Relaxed structures from a DFT study of interstitial Al in Ge4SeS3 (P-1)

They can include metastable forms and reference structures, such as a clean host or a free molecule. Learned potentials proposed many of the starting structures, and made any amorphous part.

A periodic cell (AlGe32S24Se8, charge +3), relaxed in r2SCAN+rVV10:
65
Lattice="2.3529 -11.3034 -0.0003 -11.5463 -0.0593 -0.0006 -3.515 2.8268 -10.6645" pbc="T T T"
Ge -12.743 -7.342 -10.512
Ge -4.753 -4.418 -9.962
Ge -6.889 -7.441 -9.435
Ge -8.09 -1.736 -9.401
Ge -2.287 -1.719 -9.442
Ge -11.487 1.006 -9.351
S -3.354 -7.81 -9.308
S -12.668 -5.126 -9.326
Ge -10.23 -4.693 -9.326
Ge -5.635 1.013 -9.325
S -7.025 -4.998 -9.186
S -4.699 -2.085 -9.189
S -9.279 -7.881 -9.061
S -10.44 -2.253 -9.099
S -13.886 0.66 -9.073
S -8.064 0.68 -9.081
Al -2.275 -6.394 -7.923
S -9.767 -5.036 -6.961
S -10.917 0.576 -7.009
S -5.173 0.64 -6.966
Se -6.472 -7.774 -6.883
Se -7.595 -2.114 -6.936
Se -1.827 -2.033 -6.878
S -3.804 -5.123 -6.843
Ge -5.085 -1.77 -6.75
Se -0.683 -7.69 -6.675
Ge -9.591 -7.416 -6.692
Ge -7.398 -4.623 -6.742
Ge -10.828 -1.831 -6.727
Ge -8.557 0.99 -6.703
Ge -2.815 0.962 -6.693
Ge -4.253 -7.328 -5.734
Ge -1.866 -4.247 -5.614
Ge -1.653 -6.944 -4.255
Ge -9.739 -9.671 -4.169
Ge -7.708 -6.825 -3.978
Ge -5.408 -3.821 -3.961
Ge -8.812 -1.169 -4.02
Ge -3.073 -1.031 -3.968
Ge -4.062 -9.58 -3.899
Ge -10.983 -3.942 -3.911
Se -12.068 -0.854 -3.799
Se -6.299 -0.77 -3.765
S -1.675 -9.272 -3.689
S -7.427 -9.238 -3.713
Se -10.814 -6.462 -3.72
S -8.615 -3.574 -3.685
Se -5.207 -6.344 -3.59
S -2.997 -3.47 -3.613
S 1.161 -9.135 -1.724
S -8.035 -6.368 -1.605
S -5.756 -3.547 -1.596
S -9.183 -0.762 -1.635
S -3.44 -0.702 -1.589
S -4.502 -9.279 -1.527
S 0.113 -3.582 -1.517
Ge -6.895 -9.662 -1.379
S -2.221 -6.388 -1.443
Ge -1.239 -9.62 -1.331
Ge -8.147 -3.936 -1.297
Ge -11.541 -1.232 -1.341
Ge -10.382 -6.748 -1.239
Ge -5.827 -1.138 -1.232
Ge -2.226 -3.994 -0.968
Ge -4.546 -6.899 -0.898

A periodic cell (AlGe32S24Se8, charge +1), relaxed in r2SCAN+rVV10:
65
Lattice="2.3529 -11.3034 -0.0003 -11.5463 -0.0593 -0.0006 -3.515 2.8268 -10.6645" pbc="T T T"
Ge -10.027 -4.385 -10.294
Ge -1.511 -7.334 -9.899
Ge -6.95 -7.384 -9.462
Ge -7.955 -1.784 -9.389
Ge -2.272 -1.762 -9.376
Ge -11.512 1.044 -9.391
Ge -5.714 1.027 -9.363
Ge -4.623 -4.606 -9.307
S -9.285 -7.812 -9.182
S -10.318 -2.252 -9.195
S -3.637 -7.876 -9.098
S -7.07 -4.97 -9.062
S -4.65 -2.177 -9.059
S -13.878 0.62 -9.12
S -8.073 0.611 -9.078
S -12.968 -5.062 -9.002
Al -10.824 -6.101 -8.553
S -10.938 0.533 -7.05
Se -6.483 -7.838 -6.959
Se -0.523 -7.668 -6.952
S -5.125 0.688 -7.012
S -4.234 -4.949 -6.925
Se -7.514 -2.162 -6.883
Se -1.759 -2.107 -6.903
Ge -10.772 -1.896 -6.782
Ge -2.732 1.074 -6.765
S -9.839 -5.092 -6.727
Ge -7.403 -4.714 -6.675
Ge -4.996 -1.721 -6.677
Ge -8.588 0.949 -6.721
Ge -4.006 -7.365 -6.639
Ge -1.868 -4.639 -6.625
Ge -9.805 -7.317 -5.781
Ge -4.004 -9.515 -4.023
Ge -10.996 -3.881 -3.967
Ge -5.283 -3.865 -3.968
Ge -8.778 -1.173 -4.01
Ge -9.784 -9.609 -3.851
Ge -7.572 -6.854 -3.879
Ge -1.845 -6.766 -3.904
Ge -3.082 -1.12 -3.931
Se -5.121 -6.409 -3.759
S -1.624 -9.181 -3.699
Se -12.091 -0.789 -3.741
Se -6.297 -0.733 -3.739
S -7.422 -9.24 -3.65
Se -10.883 -6.421 -3.606
S -8.629 -3.575 -3.614
S -2.907 -3.525 -3.62
S -4.447 -9.165 -1.635
S -5.752 -3.541 -1.585
S 0.066 -3.476 -1.575
S -9.166 -0.737 -1.614
S -3.457 -0.671 -1.57
S -8.045 -6.408 -1.453
S -1.917 -6.392 -1.541
S 1.184 -9.17 -1.441
Ge -6.795 -9.644 -1.315
Ge -1.308 -9.555 -1.306
Ge -2.297 -3.995 -1.261
Ge -11.536 -1.154 -1.272
Ge -4.492 -6.695 -1.246
Ge -8.114 -3.879 -1.234
Ge -5.818 -1.117 -1.229
Ge 1.126 -6.755 -0.946

A periodic cell (AlGe32S24Se8, charge +2, atomic moments summing to 0.5 μB), relaxed in r2SCAN+rVV10:
65
Lattice="2.3529 -11.3034 -0.0003 -11.5463 -0.0593 -0.0006 -3.515 2.8268 -10.6645" pbc="T T T"
Ge -12.723 -7.336 -10.486
Ge -4.745 -4.436 -9.944
Ge -6.886 -7.441 -9.462
Ge -8.086 -1.741 -9.396
Ge -2.282 -1.713 -9.438
Ge -11.483 1.026 -9.371
S -3.384 -7.81 -9.309
S -12.692 -5.138 -9.312
Ge -10.222 -4.709 -9.321
Ge -5.641 1.026 -9.34
S -7.018 -4.994 -9.176
S -4.688 -2.091 -9.18
S -9.282 -7.869 -9.093
S -10.435 -2.261 -9.092
S -13.88 0.668 -9.075
S -8.062 0.678 -9.083
Al -2.318 -6.408 -7.906
S -9.734 -5.062 -6.952
S -10.92 0.585 -7.025
S -5.181 0.654 -6.976
Se -6.467 -7.756 -6.922
Se -7.576 -2.123 -6.936
Se -1.806 -2.031 -6.874
S -3.827 -5.112 -6.828
Se -0.695 -7.67 -6.663
Ge -9.552 -7.445 -6.693
Ge -7.372 -4.65 -6.729
Ge -10.813 -1.821 -6.723
Ge -5.076 -1.753 -6.742
Ge -8.563 1.021 -6.705
Ge -2.821 0.996 -6.691
Ge -4.202 -7.361 -5.723
Ge -1.873 -4.256 -5.622
Ge -1.685 -6.939 -4.252
Ge -9.757 -9.648 -4.162
Ge -7.712 -6.802 -3.999
Ge -5.393 -3.845 -3.96
Ge -8.819 -1.176 -4.031
Ge -3.076 -1.031 -3.977
Ge -4.069 -9.568 -3.903
Ge -10.979 -3.97 -3.92
Se -12.082 -0.844 -3.797
Se -6.31 -0.763 -3.773
S -1.682 -9.27 -3.683
S -7.437 -9.222 -3.731
Se -10.803 -6.487 -3.715
S -8.618 -3.577 -3.677
Se -5.18 -6.365 -3.582
S -2.987 -3.473 -3.607
S 1.182 -9.139 -1.707
S -8.042 -6.369 -1.6
S -5.754 -3.545 -1.598
S -9.182 -0.75 -1.648
S -3.45 -0.697 -1.593
S -4.523 -9.282 -1.531
S 0.118 -3.591 -1.522
Ge -6.913 -9.643 -1.393
S -2.229 -6.407 -1.427
Ge -1.232 -9.608 -1.32
Ge -8.148 -3.947 -1.288
Ge -11.538 -1.235 -1.339
Ge -10.388 -6.746 -1.224
Ge -5.834 -1.131 -1.238
Ge -2.224 -4.016 -0.959
Ge -4.581 -6.894 -0.917

A periodic cell (AlGe32S24Se8, charge +3), relaxed in r2SCAN+rVV10:
65
Lattice="2.3529 -11.3034 -0.0003 -11.5463 -0.0593 -0.0006 -3.515 2.8268 -10.6645" pbc="T T T"
Ge -11.632 1.178 -10.588
Ge -1.239 -7.315 -9.746
Ge -6.782 -7.466 -9.408
Ge -4.604 -4.545 -9.354
Ge -2.204 -1.8 -9.396
Ge -8.073 -1.746 -9.436
S -9.188 -7.981 -9.328
Ge -10.325 -4.614 -9.326
S -13.74 0.588 -9.325
Ge -5.74 1.058 -9.302
S -3.539 -7.8 -9.135
S -12.758 -5.003 -9.137
S -6.976 -5.023 -9.084
S -10.446 -2.161 -9.101
S -4.623 -2.121 -9.094
S -8.164 0.661 -9.059
Al -12.55 1.887 -7.9
Se -0.401 -7.931 -6.995
S -4.085 -4.937 -7.012
Se -6.39 -7.787 -6.916
S -9.852 -4.887 -6.894
Se -7.514 -2.166 -6.948
Se -1.782 -2.082 -6.901
S -5.315 0.695 -6.875
Ge -3.896 -7.331 -6.736
Ge -7.423 -4.678 -6.706
Ge -1.713 -4.618 -6.723
Ge -10.843 -1.776 -6.725
Ge -5.02 -1.728 -6.713
S -11.054 0.702 -6.726
Ge -8.601 1.027 -6.689
Ge -9.806 -7.042 -5.833
Ge -3.268 1.145 -5.706
Ge -8.687 -1.28 -4.242
Ge -4.268 -9.561 -3.983
Ge -1.981 -6.686 -3.986
Ge -11.045 -3.862 -3.989
Ge -5.258 -3.889 -4.048
Ge -9.805 -9.622 -3.938
Ge -7.604 -6.816 -3.891
Ge -3.011 -1.164 -3.922
Se -5.108 -6.417 -3.773
Se -6.262 -0.775 -3.763
S -7.465 -9.217 -3.653
S -1.85 -9.125 -3.675
S -8.629 -3.634 -3.746
S -2.88 -3.542 -3.701
Se -12.069 -0.808 -3.732
Se -10.982 -6.399 -3.645
S -9.304 -0.676 -1.753
S -5.717 -3.58 -1.654
S -4.599 -9.189 -1.612
S -2.265 -6.349 -1.613
S 0.033 -3.542 -1.612
S -3.374 -0.74 -1.553
S 1.251 -9.22 -1.478
S -7.94 -6.447 -1.51
Ge -8.094 -4.016 -1.414
Ge -6.972 -9.527 -1.305
Ge -2.366 -3.935 -1.305
Ge -5.741 -1.183 -1.305
Ge -0.115 -1.16 -1.252
Ge -4.644 -6.759 -1.245
Ge -1.129 -9.66 -1.123
Ge -10.258 -6.872 -0.941

A periodic cell (AlGe32S24Se8, charge +2, atomic moments summing to 0.6 μB), relaxed in r2SCAN+rVV10:
65
Lattice="2.3529 -11.3034 -0.0003 -11.5463 -0.0593 -0.0006 -3.515 2.8268 -10.6645" pbc="T T T"
Ge -7.049 -7.402 -9.579
Ge -12.563 -7.439 -9.459
Ge -4.615 -4.455 -9.541
Ge -2.297 -1.716 -9.483
Ge -10.335 -4.596 -9.39
Ge -8.083 -1.769 -9.44
Ge -11.52 1.044 -9.422
Ge -5.699 0.955 -9.403
S -3.423 -7.874 -9.237
S -7.019 -4.957 -9.176
S -4.703 -2.074 -9.173
S -8.106 0.638 -9.163
S -9.384 -7.836 -9.14
S -12.712 -5.022 -9.148
S -10.452 -2.182 -9.138
S -13.894 0.627 -9.134
Al -4.258 -7.085 -7.328
S -4.084 -4.849 -7.159
Se -6.521 -7.78 -7.086
S -10.966 0.636 -7.072
Se -0.689 -7.758 -6.956
S -9.85 -4.995 -7.038
Se -7.576 -2.109 -6.967
Se -1.795 -2.103 -6.99
S -5.208 0.691 -7.04
Ge -7.483 -4.63 -6.751
Ge -1.667 -4.616 -6.782
Ge -10.832 -1.765 -6.771
Ge -5.059 -1.719 -6.777
Ge -8.596 0.987 -6.797
Ge -2.819 1.018 -6.765
Ge -9.728 -7.406 -6.749
Ge -3.825 -7.501 -4.961
Ge -9.903 -9.561 -4.019
Ge -7.861 -6.759 -4.007
Ge -11.146 -3.875 -4.024
Ge -5.34 -3.746 -4.019
Ge -8.939 -1.058 -4.021
Ge -3.07 -1.12 -4.02
Se -10.847 -6.432 -3.77
Se -12.105 -0.784 -3.804
Se -6.353 -0.761 -3.831
Ge -3.883 -9.619 -3.697
S -7.525 -9.135 -3.734
Ge -1.747 -6.911 -3.711
S -8.779 -3.463 -3.731
S -2.961 -3.545 -3.732
S -1.559 -9.277 -3.526
Se -5.338 -6.278 -3.528
S -5.84 -3.506 -1.657
S -0.054 -3.494 -1.652
S 1.271 -9.191 -1.598
S -8.088 -6.292 -1.627
S -3.425 -0.781 -1.609
S -9.273 -0.652 -1.648
S -4.593 -9.188 -1.539
S -2.292 -6.327 -1.519
Ge -7.072 -9.553 -1.37
Ge -8.253 -3.862 -1.368
Ge -2.439 -3.837 -1.358
Ge -11.645 -1.129 -1.302
Ge -5.817 -1.12 -1.267
Ge -10.413 -6.824 -1.22
Ge -1.066 -9.695 -1.137
Ge -4.609 -6.799 -0.928

A periodic cell (AlGe32S24Se8, charge +2, atomic moments summing to 0.5 μB), relaxed in r2SCAN+rVV10 with forces of up to 0.11 eV/Å left:
65
Lattice="2.3529 -11.3034 -0.0003 -11.5463 -0.0593 -0.0006 -3.515 2.8268 -10.6645" pbc="T T T"
Ge -2.349 -1.622 -9.702
Ge -1.102 -7.4 -9.554
Ge -10.302 -4.578 -9.603
Ge -6.827 -7.443 -9.489
Ge -4.6 -4.6 -9.548
Ge -8.093 -1.738 -9.443
Ge -11.461 1.007 -9.421
Ge -5.738 1.111 -9.369
S -9.195 -7.89 -9.158
S -6.954 -5.017 -9.155
S -4.733 -2.128 -9.242
S -3.469 -7.788 -9.107
S -12.688 -5.027 -9.103
S -10.446 -2.187 -9.139
S -13.886 0.704 -9.149
S -8.112 0.672 -9.086
S -9.742 -5.079 -7.154
S -4.281 -4.944 -7.074
Se -1.86 -1.914 -7.06
Se -6.362 -7.796 -6.973
Se -0.549 -7.736 -6.994
Se -7.596 -2.153 -6.973
S -10.953 0.605 -7.042
S -5.173 0.666 -7.033
Ge -9.517 -7.475 -6.81
Ge -12.201 -5.311 -6.825
Ge -7.264 -4.685 -6.764
Ge -5.149 -1.695 -6.776
Ge -3.872 -7.34 -6.719
Ge -10.848 -1.783 -6.736
Ge -2.763 0.835 -6.744
Ge -8.583 0.99 -6.711
Al -2.606 -3.915 -5.954
Ge -9.905 -9.534 -4.02
Ge -4.181 -9.466 -4.016
Ge -7.698 -6.796 -4.002
Ge -5.558 -3.84 -4.001
Ge -8.926 -1.118 -4.005
Ge -3.178 -0.923 -4.009
Ge -1.969 -6.682 -3.903
Ge -11.14 -3.869 -3.88
Se -10.986 -6.386 -3.802
Se -5.201 -6.351 -3.779
S -3.122 -3.384 -3.814
Se -12.192 -0.758 -3.775
Se -6.402 -0.706 -3.816
S -7.534 -9.192 -3.708
S -1.805 -9.072 -3.712
S -8.775 -3.53 -3.671
S -3.549 -0.634 -1.656
S -4.641 -9.163 -1.644
S 1.132 -9.116 -1.644
S -8.096 -6.356 -1.607
S -5.839 -3.482 -1.635
S -9.303 -0.684 -1.641
S -2.3 -6.377 -1.516
S 0.011 -3.464 -1.492
Ge -7.027 -9.576 -1.359
Ge -1.272 -9.515 -1.354
Ge -10.466 -6.779 -1.324
Ge -4.712 -6.756 -1.275
Ge -8.207 -3.916 -1.315
Ge -11.679 -1.078 -1.272
Ge -5.936 -1.049 -1.316
Ge -2.266 -4.056 -0.764

A periodic cell (AlGe32S24Se8, charge +1), relaxed in r2SCAN+rVV10:
65
Lattice="2.3529 -11.3034 -0.0003 -11.5463 -0.0593 -0.0006 -3.515 2.8268 -10.6645" pbc="T T T"
Ge -7.064 -7.389 -9.599
Ge -12.596 -7.432 -9.462
Ge -4.638 -4.466 -9.543
Ge -2.3 -1.72 -9.483
Ge -10.332 -4.618 -9.38
Ge -8.061 -1.779 -9.437
Ge -11.525 1.048 -9.421
Ge -5.705 0.979 -9.401
S -3.451 -7.854 -9.223
S -7.037 -4.952 -9.152
S -4.703 -2.075 -9.166
S -9.399 -7.837 -9.146
S -12.725 -5.018 -9.144
S -10.435 -2.198 -9.128
S -13.894 0.623 -9.129
S -8.1 0.632 -9.148
Al -4.275 -7.089 -7.293
S -4.097 -4.842 -7.157
Se -6.543 -7.779 -7.114
S -10.964 0.632 -7.069
Se -0.698 -7.757 -6.957
S -9.848 -5.005 -7.015
Se -7.569 -2.118 -6.953
Se -1.789 -2.104 -6.989
S -5.207 0.688 -7.036
Ge -1.686 -4.622 -6.772
Ge -10.824 -1.769 -6.764
Ge -5.052 -1.722 -6.77
Ge -8.594 1.002 -6.781
Ge -2.823 1.023 -6.751
Ge -9.735 -7.416 -6.745
Ge -7.473 -4.651 -6.727
Ge -3.83 -7.493 -4.939
Ge -9.908 -9.566 -4.012
Ge -7.911 -6.713 -4.013
Ge -11.091 -3.968 -4.015
Ge -5.368 -3.722 -3.986
Ge -8.895 -1.078 -4.012
Ge -3.08 -1.111 -4.006
Ge -1.753 -6.789 -3.794
Se -10.681 -6.494 -3.767
Se -12.102 -0.802 -3.809
Se -6.32 -0.815 -3.813
Ge -3.918 -9.614 -3.743
S -7.537 -9.108 -3.746
S -8.748 -3.469 -3.698
S -2.981 -3.535 -3.727
S -1.577 -9.226 -3.583
Se -5.35 -6.257 -3.525
S -0.043 -3.528 -1.654
S -4.597 -9.17 -1.556
S 1.263 -9.208 -1.6
S -8.043 -6.307 -1.594
S -5.815 -3.515 -1.612
S -3.433 -0.752 -1.608
S -9.262 -0.649 -1.649
S -2.32 -6.335 -1.531
Ge -7.066 -9.537 -1.392
Ge -2.438 -3.873 -1.358
Ge -8.225 -3.889 -1.329
Ge -11.636 -1.153 -1.32
Ge -5.822 -1.116 -1.27
Ge -1.102 -9.649 -1.225
Ge -10.39 -6.826 -1.244
Ge -4.648 -6.767 -1.002

A periodic cell (AlGe32S24Se8, charge +2, atomic moments summing to 0.6 μB), relaxed in r2SCAN+rVV10 with forces of up to 0.15 eV/Å left:
65
Lattice="2.3529 -11.3034 -0.0003 -11.5463 -0.0593 -0.0006 -3.515 2.8268 -10.6645" pbc="T T T"
Ge -6.894 -7.363 -9.371
Ge -1.077 -7.412 -9.39
Ge -10.316 -4.576 -9.283
Ge -4.551 -4.619 -9.316
Ge -2.311 -1.762 -9.328
Ge -11.501 1.038 -9.258
Ge -5.737 1.002 -9.266
S -3.446 -7.878 -9.083
S -6.948 -4.933 -9.063
S -4.703 -2.205 -9.06
S -9.258 -7.826 -9.041
S -12.687 -5.057 -9.045
S -13.9 0.603 -9.011
S -8.189 0.814 -8.878
S -10.657 -2.164 -8.838
Al -8.541 -1.414 -8.76
S -3.974 -5.052 -6.977
S -9.79 -5.028 -6.953
Se -0.565 -7.804 -6.89
Se -6.376 -7.682 -6.871
S -5.181 0.628 -6.92
S -11.054 0.699 -6.855
Se -1.931 -2.134 -6.807
Ge -3.834 -7.455 -6.728
Ge -9.599 -7.437 -6.673
Ge -7.429 -4.665 -6.687
Ge -1.615 -4.666 -6.674
Se -7.581 -2.12 -6.739
Ge -5.034 -1.765 -6.693
Ge -2.79 0.977 -6.632
Ge -8.695 1.143 -6.47
Ge -11.017 -1.714 -6.431
Ge -1.692 -6.921 -4.197
Ge -5.187 -3.886 -4.144
Ge -4.036 -9.557 -4.003
Ge -11.011 -3.913 -3.955
Ge -9.933 -9.564 -3.915
Ge -7.745 -6.717 -3.909
Se -5.137 -6.398 -3.858
Ge -3.048 -1.131 -3.883
Ge -8.876 -1.04 -3.862
S -1.666 -9.289 -3.664
Se -10.796 -6.459 -3.748
S -2.853 -3.583 -3.671
S -8.661 -3.467 -3.651
S -7.56 -9.111 -3.617
Se -12.107 -0.79 -3.621
Se -6.349 -0.738 -3.616
S -2.058 -6.5 -1.754
S -5.845 -3.504 -1.724
Ge -4.356 -6.85 -1.623
S 1.199 -9.181 -1.532
S -4.601 -9.131 -1.55
S -8.075 -6.279 -1.531
Ge -2.232 -4.121 -1.457
S 0.253 -3.572 -1.524
S -3.435 -0.744 -1.506
S -9.242 -0.605 -1.486
Ge -7.069 -9.489 -1.258
Ge -8.397 -3.892 -1.297
Ge -1.181 -9.604 -1.246
Ge -10.442 -6.821 -1.201
Ge -11.562 -1.199 -1.117
Ge -5.79 -1.053 -1.137
Ge -4.446 -4.725 -0.396

A periodic cell (AlGe32S24Se8, charge +2, atomic moments summing to 0.6 μB), relaxed in r2SCAN+rVV10 with forces of up to 0.14 eV/Å left:
65
Lattice="2.3529 -11.3034 -0.0003 -11.5463 -0.0593 -0.0006 -3.515 2.8268 -10.6645" pbc="T T T"
Ge -2.483 -3.769 -10.258
Ge -1.131 -7.452 -9.513
Ge -6.898 -7.365 -9.525
Ge -8.045 -1.737 -9.455
Ge -10.114 -4.654 -9.369
Ge -11.408 0.935 -9.394
Ge -5.746 1.103 -9.403
S -9.224 -7.948 -9.166
Ge -4.689 -4.383 -9.191
S -3.487 -7.756 -9.146
S -7.152 -4.934 -9.122
S -10.416 -2.267 -9.121
S -13.879 0.583 -9.099
S -8.129 0.684 -9.122
Ge -2.57 -1.644 -9.032
S -12.628 -5.052 -8.93
S -4.87 -2.001 -8.902
Se -6.358 -7.773 -7.024
Se -0.576 -7.756 -7.034
S -9.812 -5.085 -7.015
S -4.069 -4.92 -6.978
S -10.915 0.561 -7.034
S -5.264 0.789 -6.987
Se -7.683 -2.102 -6.908
Ge -9.595 -7.509 -6.793
Ge -3.869 -7.373 -6.764
Se -1.799 -2.094 -6.792
Ge -7.465 -4.645 -6.701
Ge -10.74 -1.834 -6.741
Ge -8.538 1 -6.738
Ge -2.892 1.061 -6.646
Ge -1.739 -4.605 -6.499
Ge -5.239 -1.582 -6.461
Ge -9.78 -9.699 -4.182
Ge -7.453 -6.846 -4.223
Ge -4.138 -9.474 -4.019
Ge -1.892 -6.726 -3.956
Ge -11.049 -3.891 -3.962
Ge -5.317 -3.835 -3.978
Ge -8.876 -1.123 -3.98
Se -10.891 -6.435 -3.915
Ge -3.098 -1.04 -3.924
S -7.418 -9.26 -3.798
Se -4.993 -6.365 -3.843
Se -12.101 -0.872 -3.78
Se -6.364 -0.695 -3.763
S -1.746 -9.12 -3.732
S -8.687 -3.53 -3.699
S -2.957 -3.444 -3.675
Al -9.93 -7.14 -1.895
S 1.263 -9.309 -1.773
S -7.814 -6.395 -1.812
S -4.571 -9.161 -1.641
S -2.22 -6.291 -1.589
S 0.017 -3.562 -1.586
S -5.787 -3.5 -1.607
S -9.219 -0.731 -1.611
S -3.484 -0.619 -1.569
Ge -6.971 -9.594 -1.397
Ge -1.191 -9.497 -1.387
Ge -8.158 -3.982 -1.37
Ge -4.614 -6.738 -1.322
Ge -2.38 -3.877 -1.336
Ge -11.582 -1.192 -1.281
Ge -5.854 -1.084 -1.262

A periodic cell (AlGe32S24Se8, charge +1), relaxed in r2SCAN+rVV10 with forces of up to 0.12 eV/Å left:
65
Lattice="2.3529 -11.3034 -0.0003 -11.5463 -0.0593 -0.0006 -3.515 2.8268 -10.6645" pbc="T T T"
Ge -4.773 -6.681 -10.247
Ge -13.75 -1.872 -9.508
Ge -8.077 -1.734 -9.497
Ge -11.599 1.245 -9.472
Ge -12.346 -7.56 -9.406
Ge -7.012 -7.361 -9.387
Ge -10.323 -4.598 -9.384
Ge -5.754 0.985 -9.422
S -4.63 -2.27 -9.15
S -10.445 -2.148 -9.168
S -13.912 0.53 -9.157
S -9.778 -7.693 -9.135
S -12.697 -5.129 -9.144
S -8.125 0.692 -9.141
S -7.163 -4.91 -8.968
Ge -4.851 -4.573 -9.016
S -3.397 -7.898 -8.894
S -5.194 0.592 -7.084
S -10.997 0.703 -7.121
S -9.97 -4.935 -6.976
Se -1.744 -2.186 -7.017
Se -7.584 -2.081 -6.969
Se -0.737 -7.833 -6.877
Se -6.452 -7.738 -6.946
S -4.058 -5.002 -6.904
Ge -1.574 -4.705 -6.786
Ge -10.799 -1.709 -6.808
Ge -2.812 0.942 -6.77
Ge -8.635 1.039 -6.761
Ge -9.786 -7.385 -6.745
Ge -5.078 -1.784 -6.718
Ge -7.622 -4.583 -6.57
Ge -3.979 -7.423 -6.514
Ge -9.618 -9.578 -4.259
Ge -2.954 -1.241 -4.175
Ge -4.076 -9.516 -3.988
Ge -7.63 -6.768 -4.006
Ge -11.082 -3.878 -4.01
Ge -5.28 -3.84 -3.998
Ge -8.825 -1.096 -4.032
Ge -1.848 -6.732 -3.946
Se -12.003 -0.808 -3.887
S -7.283 -9.187 -3.793
S -1.661 -9.164 -3.767
Se -10.904 -6.399 -3.774
Se -5.151 -6.348 -3.759
Se -6.299 -0.718 -3.826
S -2.874 -3.607 -3.745
S -8.7 -3.499 -3.718
Al -0.654 -9.864 -1.901
S -10.058 -9.244 -1.866
S -3.329 -0.809 -1.78
S -9.189 -0.675 -1.651
S -4.489 -9.173 -1.619
S -2.257 -6.368 -1.573
S -8.035 -6.319 -1.626
S -5.76 -3.486 -1.633
S 0.015 -3.504 -1.637
Ge -6.9 -9.553 -1.4
Ge -8.159 -3.896 -1.358
Ge -2.368 -3.932 -1.363
Ge -10.369 -6.855 -1.308
Ge -4.622 -6.758 -1.267
Ge -11.58 -1.118 -1.338
Ge -5.762 -1.068 -1.34

A periodic cell (AlGe32S24Se8, charge +1), relaxed in r2SCAN+rVV10 with forces of up to 0.11 eV/Å left:
65
Lattice="2.3529 -11.3034 -0.0003 -11.5463 -0.0593 -0.0006 -3.515 2.8268 -10.6645" pbc="T T T"
Ge -2.934 -3.849 -9.982
Ge -6.917 -7.664 -9.377
Ge -10.295 -4.595 -9.374
Ge -8.076 -1.892 -9.377
Ge -2.428 -1.465 -9.397
Ge -11.802 1.038 -9.364
Ge -1.132 -7.509 -9.323
Ge -5.611 0.708 -9.259
S -9.286 -7.857 -9.09
S -6.75 -5.242 -9.112
S -10.474 -2.238 -9.084
S -4.861 -1.662 -9.074
S -8.077 0.475 -9.075
S -3.6 -7.598 -9.006
Al -4.475 -5.46 -9
S -14.179 1.15 -8.977
S -12.685 -5.001 -8.933
S -9.701 -5.048 -7.033
S -11.033 0.581 -7.031
Se -6.394 -7.949 -6.854
Se -7.564 -2.269 -6.892
Se -1.921 -2.029 -6.945
Se -0.685 -7.548 -6.804
S -4.055 -4.996 -6.792
S -5.358 0.818 -6.836
Ge -9.662 -7.429 -6.73
Ge -7.315 -4.768 -6.72
Ge -10.946 -1.796 -6.722
Ge -5.098 -1.635 -6.678
Ge -8.62 0.82 -6.721
Ge -3.88 -7.465 -6.56
Ge -2.958 1.203 -6.594
Ge -1.69 -4.524 -6.532
Ge -9.796 -9.727 -4.206
Ge -7.589 -6.971 -4.078
Ge -8.884 -1.232 -3.961
Ge -4.221 -9.587 -3.921
Ge -2.032 -6.733 -3.857
Ge -11.104 -3.899 -3.921
Ge -5.402 -3.929 -3.914
Ge -3.173 -1.091 -3.938
Se -12.166 -0.899 -3.762
S -7.45 -9.353 -3.694
Se -11.012 -6.455 -3.731
Se -5.147 -6.467 -3.652
S -8.737 -3.637 -3.651
Se -6.383 -0.817 -3.708
S -1.839 -9.136 -3.64
S -3.029 -3.498 -3.635
S 1.19 -9.363 -1.787
S -8.019 -6.513 -1.659
Ge -10.212 -7.157 -1.585
S -5.841 -3.617 -1.551
S -0.064 -3.55 -1.561
S -9.278 -0.809 -1.574
S -3.546 -0.662 -1.55
S -4.6 -9.298 -1.54
S -2.301 -6.311 -1.5
Ge -7.016 -9.694 -1.287
Ge -1.241 -9.578 -1.347
Ge -8.239 -4.028 -1.29
Ge -2.473 -3.888 -1.294
Ge -5.919 -1.179 -1.205
Ge -0.117 -1.125 -1.237
Ge -4.652 -6.876 -1.142

A periodic cell (AlGe32S24Se8, charge +2, atomic moments summing to 0.6 μB), relaxed in r2SCAN+rVV10 with forces of up to 0.12 eV/Å left:
65
Lattice="2.3529 -11.3034 -0.0003 -11.5463 -0.0593 -0.0006 -3.515 2.8268 -10.6645" pbc="T T T"
Ge -4.775 -6.613 -10.296
Ge -12.449 -7.465 -9.456
Ge -13.737 -1.884 -9.499
Ge -8.082 -1.732 -9.511
Ge -5.742 0.977 -9.468
Ge -10.317 -4.59 -9.393
Ge -11.492 1.071 -9.447
Ge -7.016 -7.222 -9.279
S -10.449 -2.168 -9.153
S -13.85 0.534 -9.169
S -8.113 0.707 -9.154
S -9.445 -7.799 -9.122
S -12.708 -5.079 -9.126
S -4.637 -2.24 -9.148
S -3.377 -7.851 -8.971
Ge -4.838 -4.525 -8.997
S -7.15 -4.848 -8.894
S -10.938 0.644 -7.086
S -5.165 0.64 -7.121
Se -0.639 -7.827 -6.966
S -9.949 -4.958 -6.979
Se -1.741 -2.171 -6.999
Se -7.599 -2.031 -6.968
Se -6.432 -7.743 -6.928
S -4.039 -4.978 -6.897
Ge -10.777 -1.764 -6.771
Ge -2.775 0.943 -6.798
Ge -8.571 1.001 -6.769
Ge -9.712 -7.387 -6.708
Ge -1.557 -4.674 -6.745
Ge -5.091 -1.727 -6.699
Ge -3.964 -7.373 -6.508
Ge -7.637 -4.515 -6.456
Ge -9.649 -9.606 -4.245
Ge -2.975 -1.261 -4.165
Ge -4.125 -9.519 -3.995
Ge -7.665 -6.78 -3.988
Ge -1.866 -6.741 -3.965
Ge -11.106 -3.895 -4.026
Ge -5.296 -3.838 -3.996
Ge -8.856 -1.097 -4.026
Se -12.028 -0.828 -3.859
S -7.323 -9.197 -3.779
S -1.704 -9.171 -3.829
Se -10.923 -6.419 -3.798
Se -5.177 -6.351 -3.774
Se -6.33 -0.715 -3.828
S -2.891 -3.62 -3.736
S -8.724 -3.509 -3.741
Al -0.722 -9.886 -1.965
S -10.131 -9.253 -1.851
S -3.381 -0.816 -1.762
S -4.519 -9.171 -1.624
S -2.264 -6.393 -1.593
S -8.058 -6.337 -1.626
S -5.79 -3.491 -1.633
S 0.014 -3.531 -1.647
S -9.192 -0.7 -1.646
Ge -6.927 -9.581 -1.387
Ge -2.365 -3.957 -1.362
Ge -8.182 -3.91 -1.377
Ge -10.409 -6.846 -1.332
Ge -4.64 -6.762 -1.297
Ge -11.577 -1.156 -1.329
Ge -5.813 -1.077 -1.346
